| Formula | Symmetry | Functional | Work function [eV] |
|---|---|---|---|
| (10-10)-oriented BeWN2 surface | P6_3mc, hexagonal | r2SCAN | 4.1 |